Calculated properties

formula; space group; system; theory; calculated band gap [eV]
AsO3Tl; R-3, rhombohedral; -; r2SCAN+rVV10; 2.6
CdGe0.5Si0.5P2; I-42d; random alloy; HSE06 hybrid DFT; 2.0